DFT results

We ran r2SCAN-D4/SMD//B3LYP-D4 on the aqueous cleavage of the Si-Si bond of SiH2(OH)-SiH2PH2 (a cluster model of phosphorus-doped silicon) by F⁻ (3 further explicit waters, etchant at 1 mol/L, associative path) (remark: this method missed its lab check) and found that its G(product complex) − G(separated reactants) at 25 °C is -59.6 kJ/mol.
We ran LAK with a full core hole on r2SCAN geometries on an O atom (neighbours In at 2.11 Å (which has 5 O), In at 2.12 Å (6 O), In at 2.21 Å (6 O), In at 2.45 Å (6 O)) in a-InGaO (In:Ga = 3:1) (defect-free, quenched sample 2, 1 eV broadening, energy scale calibrated to ZnO's measured peak) (remark: not checked against measurements; a learned potential made the glass) and found that its X-ray absorption cross-section σ at O K-edge peak 1 of 2 is 1.23 Mb and its cross section at the 2nd of 2 maxima in the O K-edge NEXAFS is 0.97 Mb.
We ran ωB97X-D3(BJ) on gaseous TeH(OEt) (name: ethoxohydridotellurium) and found that its centre-to-ligand Te–H distance is 1.660 Å, its Te-O internuclear distance is 1.950 Å and its H–Te–O angle is 95 °.
We ran HSE06-D3(BJ)//r2SCAN+rVV10 on the reaction La* + 3 Cl* + 2 PMe3(g) → La vacancy + LaCl3(PMe3)2(g) at a top La atom (originally bonded to 8 Cl) on (10-10) LaCl3 (1.96 nm² cell) (remark: not checked against measurements) and found that its net reaction energy per atom removed is 2.73 eV.
When a substrate-free ZrO2 film with a thickness of 8 cation layers, cut parallel to the (101) plane of the polar Pca21 crystal (polar axis c, with 3 H2O taken up on each face per 37 Å² cell) is calculated with PBEsol on r2SCAN+rVV10 geometries (remark: not checked against measurements), the parent bulk phase energy with the monoclinic (P21/c) bulk set to zero is 52.3 meV per cation.
When the etch step (*Si)SiI3 + H(g) → *Si• + SiHI3(g) (H• breaking the last Si-Si back bond) on Si(111) with every top Si atom bearing a single H (1.15 nm² cell) is calculated with HSE06-D3(BJ)//r2SCAN+rVV10 with a ωB97M-V cluster correction (remark: not checked against measurements), the adsorption energy before reaction (negative if bound) is 0.05 eV, the E_rxn, isolated reactants to isolated products is -0.56 eV, the E(adsorbed products) − E(separated reactants) is -1.17 eV and the product desorption energy is 0.61 eV.
When the etch step *NbCl2 + *Cl → NbCl3(g) (the Nb is an adatom, and takes Cl from the terrace) on Nb(110) with 3.3 Cl/nm² on the terrace (1.23 nm² cell) is calculated with rev-vdW-DF2//r2SCAN+rVV10 (remark: not checked against measurements), the barrier height is 0.53 eV and the activation energy of the reverse reaction, measured from the adsorbed products is 0.07 eV.
We ran LAK on r2SCAN geometries on an In atom (bonded to 6 O; to 5 O without the defect; 3.70 Å from the defect) at an O vacancy holding two H (charge +2; as one H on metal and a hydroxyl; the missing O was bonded to 4 In; nearest metals In at 1.9 Å, In at 2.2 Å, In at 2.3 Å, In at 2.5 Å and In at 3.7 Å) in amorphous In2O3 (remark: such values missed their lab check, which had only other elements; a learned potential made the glass) and found that its ¹¹⁵In quadrupole coupling C_Q (eQV_zz/h) is -318 MHz.
We ran PBE0-D3(BJ) on the gas-phase reaction TaCl4(OMe) → TaHCl4 + HCHO and found that its magnitude of the imaginary vibrational frequency at the first-order saddle point is 338 cm-1, its r‡(C···H), breaking is 2.151 Å, its r‡(Ta···O), breaking is 2.291 Å and its forming Ta-H bond length in the transition state is 1.785 Å.
When oxygen vacancy in amorphous mixed In–Ga oxide, metal ratio In:Ga = 1:2 (180-atom sample no. 1) is calculated with r2SCAN + transition-state theory (remark: a learned potential made the glass; not checked against measurements; a lower path may be missing), the Arrhenius activation energy of the defect diffusivity (q = +2, 100–400 °C) is 1.16 eV and the log10 of the diffusion pre-exponential factor D0 in cm²/s, charge state +2, 100 to 400 °C is -0.4.
We ran RPBE//r2SCAN+rVV10 on the reaction Zr* + 4 F* + 4 C2H6(g) → Zr vacancy + Zr(C2H5)4(g) + 4 HF(g) at a top Zr atom (originally bonded to already come out onto the surface, 6.4 Å from its site, and has 6 F) on fluorinated monoclinic ZrO2(-111), with 18.0 F per nm² (in a rebuilt form of the surface, 1.33 nm² cell) (remark: r2SCAN+rVV10 missed its lab check on which materials etch; the surface has many rebuilt forms, and lower ones may exist; the surface is metastable, as it has a lower form) and found that its net reaction energy per atom removed is 11.25 eV.
We ran r2SCAN + a Boltzmann size-effect model on L10 TiGa (space group P4/mmm) ((100) top surface, current along [010], single crystal with fully diffuse surfaces) (remark: not checked against measurements; its bulk resistivity comes from a calculation that missed its lab check) and found that its thin-film resistivity at 295 K and 5 nm thickness is 17.1 μΩ cm, its thin-film resistivity at 295 K and 10 nm thickness is 14.6 μΩ cm and its thin-film resistivity at 295 K and 20 nm thickness is 13.2 μΩ cm.